Calculated properties

NEt3 adsorbed on α-cristobalite SiO2(101) with 4.9 single silanols per nm², coverage 0.61 per nm², intact by r2SCAN+rVV10 => shortest H···N hydrogen-bond distance (surface O-H donor) 1.51 Å, largest C-N bond length change upon adsorption 0.021 Å